Simulation summary

formula & symmetry & system & functional & result \\
\hline
tetragonal SrAg$_{6}$Si$_{2}$ & P4/mmm & - & r2SCAN+rVV10 & net magnetic moment μ 0.00 μ_B/atom \\
pseudowollastonite-type SrGeO3 & C2/c & interstitial Cl & the study of a defect (r2SCAN, against HSE06's band edges, with one trapped carrier's self-interaction removed) & energy of formation of the defect with the Fermi energy at the gap centre, in the growth limit that favours it 1.18 eV; interstitial formation energy at mid-gap (elemental reference) -0.15 eV \\
orthorhombic CaNiIn$_{4}$ & Cmcm & - & r²SCAN & density 6.90 g/cm^3; ΔE vs. competing phases 14 meV atom⁻¹; cohesive energy 3.10 eV/atom; density of states at the Fermi level 0.33 per eV per atom \\
c-Zr$_{3}$N$_{4}$ & I$\bar{4}$3d & interstitial H atom ($\mathrm{H_{i}}$) & the study of a defect (r2SCAN, against HSE06's band edges) & energy of formation of the defect with the Fermi energy at the gap centre, in the growth limit that favours it 1.40 eV \\
rhombohedral ordered Mg$_{0.5}$Zn$_{0.5}$TiO$_{3}$ & R3 & - & DD-r2SCANH with spin-orbit coupling & calculated energy gap 5.62 eV \\
monoclinic Cu$_{3}$Ni$_{4}$SnV$_{16}$O$_{48}$ & C2 & - & HSE06 & calculated energy gap 1.61 eV \\
tetragonal Zr$_{4}$O$_{5}$N$_{2}$ & I4cm & (101) face & r²SCAN & surface energy σ 1.62 J/m² \\
rhombohedral Sr$_{2}$AgO$_{2}$Cl & R$\bar{3}$m & - & r²SCAN & calculated energy gap 3.28 eV \\